{"formula": "methylated amorphous SiO2 with 2.8 Si-CH3/nm² and 1.4 OH/nm² (model of SiOCH)", "case": "(1-ethyl-1,4-cyclohexadiene)(ethylbenzene)ruthenium adsorbed on a full inhibitor layer of (dimethylamino)trimethylsilane (bound by SiMe3(NMe2) + H* → SiC3H9* + C2H7N; 0.7 per nm²), 1.45 nm² supercell", "xc": "HSE06-D3(BJ)//r2SCAN+rVV10", "remark": "not checked against measurements; crowded by its periodic images; one patch of a glass that a learned potential made; the slab may have a lower form", "energy change on adsorption of the intact molecule (negative if bound) [eV]": -0.92}
{"formula": "clean (0001) surface of ruthenium", "case": "(cyclopentadienyl)trimethoxohafnium adsorbed on a full inhibitor layer of bis(dimethylamino)dimethylsilane (bound by SiMe2(NMe2)2 → SiC6H17N2* + ½ H2; 1.9 per nm²), less one molecule per cell,, 1.57 nm² supercell", "xc": "rev-vdW-DF2//r2SCAN+rVV10", "remark": "not checked against measurements", "energy change on adsorption of the intact molecule (negative if bound) [eV]": -1.34}
{"formula": "β-Si3N4(0001) with 6.0 OH and 6.0 NH per nm², carrying the product of O-H* + MoO2(acac)2 → O-MoO2(acac)* + Hacac", "case": "H2 adsorbed, 1.50 nm² supercell", "xc": "ωB97M-V//r2SCAN+rVV10", "remark": "not checked against measurements; the slab has a lower form", "energy change on adsorption of the intact molecule (negative if bound) [eV]": -0.05}
{"formula": "bare Mo(110)", "case": "MoO2Cl2 adsorbed on a full inhibitor layer of butylamine (bound by BuNH2 → C4H10N* + ½ H2; 5.9 per nm²), 1.54 nm² cell", "xc": "rev-vdW-DF2//r2SCAN+rVV10", "remark": "not checked against measurements; it binds more strongly between the inhibitors; the adsorbed precursor is ionized, so this holds only at about one per cell", "energy change on adsorption of the intact molecule (negative if bound) [eV]": -0.63}
{"formula": "amorphous Al2O3 with 7.2 OH per 100 Å² of surface", "case": "phenylphosphonic acid adsorbed, 1.11 nm² supercell", "xc": "rev-vdW-DF2//r2SCAN+rVV10", "remark": "not checked against measurements; includes a surface proton's move; one patch of a glass that a learned potential made; the slab has a lower form", "energy change on adsorption of the intact molecule (negative if bound) [eV]": -2.33}
{"formula": "(110) face of tungsten with a half monolayer of atomic oxygen adsorbed in threefold hollow positions (2×1 periodicity)", "case": "butanethiol adsorbed, 1.13 nm² supercell", "xc": "optB88-vdW//r2SCAN+rVV10", "remark": "not checked against measurements", "energy change on adsorption of the intact molecule (negative if bound) [eV]": -1.33}
{"formula": "clean (100) surface of copper", "case": "MoF6 adsorbed, 1.01 nm² supercell", "xc": "RPBE//r2SCAN+rVV10", "remark": "not checked against measurements", "energy change on adsorption of the intact molecule (negative if bound) [eV]": -0.32}
{"formula": "amorphous HfO2 with 6.7 OH per 100 Å² of surface", "case": "bis(cyclopentadienyl)dimethylhafnium adsorbed on a full inhibitor layer of bis(dimethylamino)dimethylsilane (bound by SiMe2(NMe2)2 + H* → SiC4H12N* + C2H7N; 1.7 per nm²), 1.19 nm² supercell", "xc": "rev-vdW-DF2//r2SCAN+rVV10", "remark": "not checked against measurements; one patch of a glass that a learned potential made", "energy change on adsorption of the intact molecule (negative if bound) [eV]": -0.52}